triclinic CsKSb2SSe3 [No. 1], under biaxial strain of -2.25% in the (001) plane by r2SCAN meta-GGA → volume 35.7 Å³ per atom
tetragonal Hf3Co2Cu intermetallic [No. 123] by MS-PBEl → volume 15.6 Å³ per atom